Calculated properties

Q: What does r²SCAN give for MgCdO2 in I41/amd?
A: The formation energy from the elements is -2.03 eV/atom.

Task: estimate the r²SCAN+rVV10 result for Sc₂Te₂S in R3̄m.
Answer: formation energy from the elements -1.60 eV/atom

Task: estimate the r²SCAN result for TiRu3B2 in P3m1.
Answer: formation energy from the elements -0.46 eV/atom

As measured, CuO (monoclinic, C2/c) has a formation enthalpy of -157.3 kJ/mol.
Task: estimate the r²SCAN+U+rVV10 result for cupric oxide in C2/c.
Answer: formation energy from the elements -0.78 eV/atom

Task: estimate the r²SCAN+rVV10 result for LiAc₂AgAs₂Te in R3m.
Answer: formation energy from the elements -1.31 eV/atom

Task: estimate the r²SCAN result for NaGeRuO₅ in C2/c.
Answer: formation energy from the elements -1.56 eV/atom

Q: What does r²SCAN+rVV10 give for LiZn2GaSe4 in I-42m?
A: The formation energy from the elements is -0.93 eV/atom.

Task: estimate the r²SCAN result for Sc₂Ni₆Ga₅ in Pm3̄.
Answer: formation energy from the elements -0.55 eV/atom

Q: What does r²SCAN give for Ta₅C₃ in R3̄m?
A: The formation energy from the elements is -0.58 eV/atom.

Q: What does r²SCAN+rVV10 give for CuAlN₂ in I4̄2d?
A: The formation energy from the elements is -0.22 eV/atom.

Task: estimate the r²SCAN result for Hf2NbFe in Amm2.
Answer: formation energy from the elements -0.03 eV/atom

Q: What does r²SCAN give for KCaGd₂Y₃O₅Cl₆ in Cm?
A: The formation energy from the elements is -3.08 eV/atom.

Q: What does r²SCAN give for Li4NbV2Mo5N12 in P-6?
A: The formation energy from the elements is -0.92 eV/atom.

Task: estimate the r²SCAN+rVV10 result for CuPdTe3 in R-3m.
Answer: formation energy from the elements -0.23 eV/atom

Q: What does r²SCAN+U give for Pb₂MnO₄ in P4̄2₁c?
A: The formation energy from the elements is -1.59 eV/atom.

Task: estimate the r²SCAN result for La2Pa2O7 in Fd-3m.
Answer: formation energy from the elements -3.82 eV/atom

Task: estimate the r²SCAN result for Cu₃InO₆ in C2/m.
Answer: formation energy from the elements -0.79 eV/atom

Q: What does r²SCAN give for AlNb₃O₆ in P1?
A: The formation energy from the elements is -2.66 eV/atom.

Task: estimate the r²SCAN result for terbium trihydride in Pmmn.
Answer: formation energy from the elements -0.67 eV/atom

Q: What does r²SCAN+rVV10 give for Zn₃NiS₅ in Pmn2₁?
A: The formation energy from the elements is -0.74 eV/atom.

Task: estimate the r²SCAN result for Ruddlesden-Popper Ba2SnO4 in I4/mmm.
Answer: formation energy from the elements -2.61 eV/atom

Task: estimate the r²SCAN+U result for NiSc₂O₄ in P1̄.
Answer: formation energy from the elements -3.12 eV/atom

Q: What does r²SCAN+U give for CoSnO₄ in Pbcn?
A: The formation energy from the elements is -1.39 eV/atom.

Q: What does PBEsol give for thorium ditelluride in P6̄2m?
A: The formation energy from the elements is -1.19 eV/atom.

Task: estimate the r²SCAN result for NbVAs₂ in P2₁/m.
Answer: formation energy from the elements -0.69 eV/atom

Task: estimate the r²SCAN+rVV10 result for Ag₃RuCl₆ in P1̄.
Answer: formation energy from the elements -0.68 eV/atom

Task: estimate the r²SCAN result for Ag2Ir2O5 in Cmcm.
Answer: formation energy from the elements -0.52 eV/atom

Q: What does r²SCAN give for Ca2C3 in C2/m?
A: The formation energy from the elements is -0.28 eV/atom.

Q: What does r²SCAN+rVV10 give for YMnTe₃ in Pnma?
A: The formation energy from the elements is -1.00 eV/atom.

Q: What does r²SCAN give for Ru₄B in P6̄m2?
A: The formation energy from the elements is -0.09 eV/atom.

Task: estimate the r²SCAN result for ErFe₃N₄ in P4/mmm.
Answer: formation energy from the elements -0.46 eV/atom

Task: estimate the r²SCAN+rVV10 result for CoAgAs in P2₁/m.
Answer: formation energy from the elements -0.08 eV/atom